The reaction H2 → H* + H* on Cu2O(100) with 5.6 bridging OH per nm² (a model of copper's native oxide) (1.43 nm² cell, gas at 10 Pa) was studied in transition-state theory on rev-vdW-DF2//r²SCAN+rVV10 (remark: r2SCAN+rVV10 missed its lab check on barriers; a higher saddle may lie on the way; a lower path may exist; the product can fall back, so it assumes a further step that takes 1 s; with estimated vibrations), where its log10 of the net rate per site in s⁻¹ at 150 °C, ignoring competing reactions equals -13.8, its log10 of the net rate per site in s⁻¹ at 250 °C, ignoring competing reactions equals -12.8, its log10 of the net rate per site in s⁻¹ at 350 °C, ignoring competing reactions equals -12.6 and its log10 of the net rate per site in s⁻¹ at 450 °C, ignoring competing reactions equals -12.5.
the NH2/monoclinic HfO2(-111) adsorption system, bare surface (coverage 0.76 per nm², intact) was studied in r²SCAN+rVV10, where its shortest N(adsorbate)-Hf(surface) bond length equals 2.27 Å, its shortest donor-H-to-acceptor distance in N-H···O hydrogen bonds from the adsorbate equals 2.17 Å and its largest N-H bond length change upon adsorption equals -0.009 Å.
Within binary-encounter-Bethe (BEB) theory on Hartree-Fock orbitals with an ωB97M-V threshold, gaseous Al(AsH3) (name: (arsine)aluminium) (remark: not checked against measurements) is found to have an electron-impact ionisation rate coefficient for Maxwellian electrons at kT = 2 eV of 4e-15 m³/s, an electron-impact ionisation rate coefficient for Maxwellian electrons at kT = 3 eV of 1.4e-14 m³/s, an electron-impact ionisation rate coefficient for Maxwellian electrons at kT = 5 eV of 4.5e-14 m³/s and an electron-impact ionisation rate coefficient for Maxwellian electrons at kT = 10 eV of 1.3e-13 m³/s.
Te on Si's site at the extrinsic stacking fault on (111) in SiC (space group F-43m) (charge 0) was studied in HSE06 on r²SCAN geometries (remark: not checked against measurements; the cell has little or no gap; the charge may not stay on the guest; a lower structure may be missing), where its E_seg at the site nearest the fault plane, negative for binding equals 0.477 eV and its minimum segregation energy among sites near the fault, negative if attractive equals 0.372 eV.
Within ωB97M-V//ωB97X-D3(BJ), the gas-phase ion-pair formation e⁻ + RuOBr4 → RuOBr3⁺ + Br⁻ + e⁻ (remark: not checked against measurements) is found to have a thermochemical reaction threshold ΔE(0 K) of 7.22 eV.
the reaction CHOH* → COH* + H* on Ni/Si-terminated NiSi(111) was studied in harmonic transition-state theory on r²SCAN+rVV10//rev-vdW-DF2 (remark: the same calculation in rev-vdW-DF2 missed its lab check on barriers), where its 200 °C forward rate constant, log10(k/s⁻¹) equals 2.9, its 300 °C forward rate constant, log10(k/s⁻¹) equals 4.8, its 400 °C forward rate constant, log10(k/s⁻¹) equals 6.1 and its log10 of the backward rate constant in site⁻¹ s⁻¹ at 300 °C and unit coverages equals 5.3.
SiH3OC(CH3)(CHC(CH3)(O))_ad → acac_ad + SiH3_ad on RhSi(011) (MnP prototype, Si termination, b < a < c) (acac: acetylacetonate) was studied in harmonic transition-state theory on RPBE//rev-vdW-DF2 (remark: a lower, chelated state may have been missed; DFT didn't follow the whole path), where its 200 °C forward rate constant, log10(k/s⁻¹) equals 4.7, its 300 °C forward rate constant, log10(k/s⁻¹) equals 6.3 and its 400 °C forward rate constant, log10(k/s⁻¹) equals 7.4.
Within rev-vdW-DF2, AlO on Mo(110) (remark: this method missed its lab check) is found to have a formation energy E_f with respect to solid aluminum and gaseous H2O and H2 of -2.08 eV.
(La,Si):Hf0.5Zr0.5O2, tetragonal P42/nmc, 6.25% La plus 3.12% Si cation-site substitution with compensating vacancies on 1.56% of O sites (stress-free, one quasi-random Zr15Hf14La2SiO63 cell) was studied in DFT (LDA) (remark: not checked against measurements), where its direction-averaged optical permittivity equals 5.29.
Cr on B's site in zinc-blende BP (space group F-43m) was studied in DD-RSH-CAM, where its nearest-neighbour Cr–P distance, charge state +1 equals 2.18 Å, its off-center distance of the Cr dopant, charge state +1 equals 0.19 Å, its nearest-neighbour Cr–P distance, charge state 0 equals 2.20 Å, its off-center distance of the Cr dopant, charge state 0 equals 0.15 Å, its nearest-neighbour Cr–P distance, charge state -1 equals 2.20 Å and its off-center distance of the Cr dopant, charge state -1 equals 0.11 Å.
an O vacancy near the interface of orthorhombic Hf0.5Zr0.5O2(100) on amorphous SiO2 (0.6 Å into the amorphous SiO2 from interface 1, total charge 0, reaction: among the atoms of the O vacancy + H2, a step that breaks Zr-H, Hf-H and Si-H and forms Zr-H, Hf-H and Si-H) was studied in DFT-r2SCAN (remark: one path at one site in one model; a more direct path may be much lower; only H's modes are counted; not checked against measurements), where its ZPE correction to the forward barrier (H) equals -0.054 eV, its zero-point energy of the transition state minus that of the reactant state, with deuterium equals -0.038 eV, its ZPE(transition state) − ZPE(final state) for hydrogen equals -0.054 eV, its change in reverse barrier height due to zero-point energy, D case equals -0.038 eV, its reaction-energy shift from zero-point motion for ¹H equals 0.000 eV and its change in reaction energy due to zero-point energy, deuterated equals 0.000 eV.
An In atom (bonded to 6 O; 3.95 Å from the defect) at an O vacancy (charge +2; the missing O was bonded to 2 In, 1 Ga and 1 Zn; nearest metals Zn at 2.2 Å, In at 2.5 Å, In at 2.6 Å, Ga at 3.0 Å and Ga at 3.3 Å) in low-density a-InGaZnO4 (ρ = 5.53 g/cm³) was studied in LAK on r²SCAN geometries (remark: such values missed their lab check, which had only other elements; a learned potential made the glass; includes a lasting rearrangement of the glass), where its ¹¹⁵In C_Q equals -127 MHz.